1. AgBa$_{6}$In in P-6m2, P = 1.5 GPa: GGA-PBEsol density of states within about 0.2 eV of the Fermi energy 1.333 states/eV per atom
2. bcc Fe in Im-3m, +1.5% biaxial strain in the (001) plane: r²SCAN density of states within about 0.2 eV of the Fermi energy 0.733 states/eV per atom, ⟨v$_{F}$⟩ 4.387 10⁵ m/s, spin polarisation of the electronic states near the Fermi level -67.07 %, largest local spin magnetic moment μ$_{spin}$ 2.674 μ_B; vs experiment: unstrained Fe (Im-3m): ordered moment = 2.2 μB (for Fe, polarized neutron diffraction)
3. GeHfSi in Fdd2: optB88-vdW density of states within about 0.2 eV of the Fermi energy 0.329 states/eV per atom, shear modulus (VRH average) 83.81 GPa, E$_{VRH}$ 202.6 GPa, VRH Poisson's ratio 0.208, polycrystalline P-wave velocity 5.066 km s⁻¹, v$_{t}$ (polycrystal) 3.074 km s⁻¹
4. B2 AgMg, ε$_{biax}$ = -1.5% in the (001) plane: TPSS density of states within about 0.2 eV of the Fermi energy 0.278 states/eV per atom, ⟨v$_{F}$⟩ 12.68 10⁵ m/s, strain energy E$_{s}$ 2.212 meV/atom, mean in-plane stress (negative in compression) -1.299 GPa
5. CuI$_{2}$O$_{2}$Sr$_{2}$, isolated sheet: PBE+D3(BJ) (remark: doubtful) density of states within about 0.2 eV of the Fermi energy 0.137 states/eV per atom
6. Cl$_{2}$FeNiP$_{2}$ in Pm, P = 6 GPa: GGA-PBEsol density of states within about 0.2 eV of the Fermi energy 0.525 states/eV per atom
7. cobalt tetraphosphide in Immm, P = 12 GPa: DFT-LDA density of states within about 0.2 eV of the Fermi energy 0.479 states/eV per atom
8. AgCuSn2 in P-3m1: GGA-PBE density of states within about 0.2 eV of the Fermi energy 0.361 states/eV per atom, ⟨v$_{F}$⟩ 10.23 10⁵ m/s, intraband plasma frequency ω$_{p}$ (isotropic average) 7.313 eV, ħω_p,ab 7.831 eV, bare c-axis plasma frequency ω$_{p}$,c 6.149 eV, bulk resistivity × MFP, directional mean 10.29 10⁻¹⁶ Ω m²